Crystal	Space group	Theory	ε′(633 nm)	Im(ε) at 633 nm
ordered Ta0.5Nb0.5Se2	P-6m2, #187	r2SCAN+rVV10	10	5.1
Ca3AgAl8	R3m, #160	r2SCAN meta-GGA	-10	19
BaIrAl2	R3m, #160	r2SCAN meta-GGA	-8.0	10
TaAl	Cmcm, #63	r2SCAN meta-GGA	1.8	26
NiIr3Ge4	Pm, #6	r2SCAN meta-GGA	7.2	16
Mg2GaGe	Amm2, #38	r2SCAN meta-GGA	21	15
BaAu2Ga5	Immm	r2SCAN meta-GGA	-7.5	27
Sr2RhSn2	C2/m	r2SCAN meta-GGA	1.1	14
BaAu3Al2	Cmcm, #63	r2SCAN meta-GGA	-2.3	16
Ta2NbWB4	Amm2	r2SCAN meta-GGA	-1.3	22
Ba2Sn3Bi4	P-1, #2	r2SCAN+rVV10	0.30	17
W6Mo2Cr	Fmmm, #69	r2SCAN meta-GGA	2.7	27
Ca2Pd4SnGe3	P-4m2, #115	r2SCAN meta-GGA	-12	11
MgGa4	Imma	r2SCAN meta-GGA	-43	25
La2Pd2Pt6P	Amm2, #38	r2SCAN meta-GGA	-2.7	25
Pd4CuAgAu2	P4/mmm, #123	r2SCAN meta-GGA	-8.1	17
CaHfIr2	P4/mmm, #123	r2SCAN meta-GGA	-6.4	13
NaClF5	Cmcm, #63	r2SCAN meta-GGA	1.2	0.12
WFe4Ru	F-43m	r2SCAN meta-GGA	-3.0	43
Ir3Zn4	P63/m, #176	r2SCAN meta-GGA	-0.59	30
Ir2Al8Si	C2/m, #12	r2SCAN meta-GGA	15	23
Sc2RhB6	Pbam, #55	r2SCAN meta-GGA	9.1	17
Ir2PtZn6	P6/mmm	r2SCAN meta-GGA	-6.7	12
BaPd2H4	I41/a, #88	r2SCAN meta-GGA	-1.5	7.1
Sr2AgIn4Ga3	P-4m2	r2SCAN meta-GGA	-5.4	30
Y2NiAuAl4	Amm2	r2SCAN meta-GGA	-0.78	26
Sr3Pd8Zn	R3m	r2SCAN meta-GGA	-6.3	17
pyrite-type PbO2	Pa-3, #205	r2SCAN meta-GGA	6.4	2.7
ScHfGe2	Amm2, #38	r2SCAN meta-GGA	6.0	19
Au14InSn	P4/mmm, #123	r2SCAN meta-GGA	-12	8.5
TiMnSn	P63/mmc, #194	r2SCAN meta-GGA	4.7	17
Y2Pd4AlSn	P-3m1, #164	r2SCAN meta-GGA	-6.4	6.6